Calculated properties

| compound | space group | case | functional | shortest H–Y bond length, q = -3 [Å] | displacement of H from the lattice site in charge state -3 [Å] | shortest H–Y bond length, q = -4 [Å] | displacement of H from the lattice site in charge state -4 [Å] |
|---|---|---|---|---|---|---|---|
| orthorhombic YF3 | Pnma | H on F's site, on the 8d site with 3 Y + 8 F neighbours at a mean 2.55 Å | HSE06 hybrid DFT | 2.05 | 0.92 | 2.06 | 0.97 |